Computed values

Within r2SCAN molecular dynamics, the recoil ejection of SiO from the surface of Si0.5Ge0.5(100) (2×1), H-capped on every dimer atom, with 3.3 nm⁻² of extra O added (SiO kicked as a unit along the outward surface normal, shared ligands included, bound by 3 Si-Ge and 1 O-Si bonds, Si 3.54 Å below the topmost atom, 1.22 nm² supercell, T = 0 K) (remark: not checked against measurements) is found to have an outward kinetic energy left to the SiO once it has escaped (estimated after a recoil of 14.81 eV) of 3.70 eV, an outward kinetic energy left to the SiO once it has escaped (estimated after a recoil of 15.66 eV) of 4.43 eV and an outward kinetic energy left to the SiO once it has escaped (estimated after a recoil of 17.51 eV) of 5.87 eV.